Simulation summary

We ran HSE06 at r²SCAN's lattice on substitutional zinc next to a hydrogen interstitial defect in c-Si (charge state 0, C1 symmetry, close to Cs) and found that its defect bond length d_H-Si from a single-k-point calculation in the 64-site supercell is 1.495 Å.